Task: estimate the r²SCAN result for the neutral O self-interstitial (O_i) in MgNiO2 (No. 166) (28-atom cell).
Answer: total spin moment per cell 14 Bohr magnetons and maximum spin magnetic moment on a single atom 1.638 Bohr magnetons

Task: estimate the LDA result for Sc replacing Mo (Sc_Mo) (next to 6 Se) in Mo2SSe3 (No. 156) (1 in 8) (remark: doubtful).
Answer: total spin moment per cell 0.001 Bohr magnetons and maximum spin magnetic moment on a single atom 0.000 Bohr magnetons

Q: What does PBEsol give for a neutral Si vacancy in ZrSiC2 (R3m) (28-atom cell) (remark: doubtful: the moment doesn't fit the electron count, so bands are partly filled on this k-mesh)?
A: The total spin moment per cell is 2.164 Bohr magnetons and the maximum spin magnetic moment on a single atom is 0.125 Bohr magnetons.

Task: estimate the PBE result for a neutral vacancy on the N sublattice (V_N) in Ga4P3N (No. 38) (32-atom cell) (remark: doubtful).
Answer: total spin moment per cell 0.184 Bohr magnetons and maximum spin magnetic moment on a single atom 0.033 Bohr magnetons

Task: estimate the PBEsol result for Ga replacing Zn (Ga_Zn) in wurtzite ZnS (No. 186) (5.56% Ga) (remark: doubtful: the moment doesn't fit the electron count, so bands are partly filled on this k-mesh).
Answer: total spin moment per cell 0.778 Bohr magnetons and maximum spin magnetic moment on a single atom 0.178 Bohr magnetons

Q: What does PBE give for the neutral Al self-interstitial (Al_i) in Al5BP6 (No. 8) (36-atom cell) (remark: doubtful)?
A: The total spin moment per cell is 0.222 Bohr magnetons and the maximum spin magnetic moment on a single atom is 0.023 Bohr magnetons.

Task: estimate the vdW-DF-C09 result for Ta substituting for Ti (site 1 of 2) in TiSiC2 (P3m1) (1 in 8) (remark: doubtful).
Answer: total spin moment per cell 0.002 Bohr magnetons and maximum spin magnetic moment on a single atom 0.001 Bohr magnetons

Q: What does r²SCAN give for a neutral H interstitial in AlN (F-43m) (54-atom cell) (remark: doubtful)?
A: The total spin moment per cell is 0.333 Bohr magnetons and the maximum spin magnetic moment on a single atom is 0.002 Bohr magnetons.